Computed values

B on Si's site in HfSiO4 [I41/amd] (net spin 2 μB at charge +1 and 1 μB at charge 0) was studied in DFT (r2SCAN) (remark: the same atoms are lower as another defect; one charge would lose its carrier to a band; this method missed its lab check), where its (+/0) CTL above the VBM equals -0.08 eV and its donor ionization energy (+/0) equals 6.07 eV.
The 24 Ga atoms in a-InGaZnO4 cooled at a rate of 3 × 10¹² K/s (melt-quench model no. 6, without defects) was studied in DFT (r2SCAN) (remark: not checked against measurements; a learned potential made the glass), where its mean initial-state 1s binding energy of the 18 Ga atoms bound to 4 O minus that of all Ga atoms equals 0.04 eV and its mean initial-state 1s binding energy of the 5 Ga atoms bound to 5 O minus that of all Ga atoms equals -0.16 eV.
Within rev-vdW-DF2, the band of the skeletal bend at C bonded to three C and Hf (mixed with the skeletal bend at CH bonded to two C and Hf; the higher in wavenumber of 2 such; 2 modes per cell) at the reacting site after the step Si-H* + Hf(MeCp)2Me(OMe) → Si-Hf(MeCp)2(OMe)* + CH4 on Si(100)-(2×1)-H phase with all dimers doubly occupied as H–Si–Si–H (cell area 1.2 nm²) (remark: the product may have lower forms) is found to have an intensity-weighted band centre (harmonic) of 609 cm^-1.
Within PBE0-D3(BJ)//ωB97X-D3(BJ), the gas-phase dissociative electron attachment e⁻ + Ir(iPr-amd)(C2H4) → Ir(C2H4) + iPr-amd⁻ (iPr-amd: N,N'-diisopropylacetamidinato) (remark: not checked against measurements) is found to have a thermochemical threshold at 0 K of 1.95 eV.